{"formula": "amorphous InGaZnO4", "case": "In atom (neighbours O at 2.12, 2.15, 2.16, 2.20 and 2.28 Å; nearest metal Ga at 3.19 Å; 2.05 Å from the defect) at an O vacancy (charge +1; the missing O was bonded to 3 In; nearest metals In at 1.9 Å, In at 2.0 Å, In at 2.2 Å, Zn at 3.1 Å and In at 3.2 Å)", "xc": "HSE06 on r2SCAN geometries", "remark": "not checked against measurements; a learned potential made the glass; it may ionize in a larger cell; this method's Ga and In couplings were 30 to 70% too small in two measured radicals; the isotropic part lacks core polarization; this form is never the stable one in HSE06", "isotropic ¹¹⁵In hyperfine coupling [MHz]": 351, "principal ¹¹⁵In hyperfine value (smallest in size) [MHz]": 335, "principal ¹¹⁵In hyperfine value (middle in size) [MHz]": 337, "principal ¹¹⁵In hyperfine value (largest in size) [MHz]": 382}